{"compound": "tetragonal LaC2", "system": "(110) face, thickness t = 5.6 Å", "method": "DFT (LDA)", "work function φ [eV]": 2.57}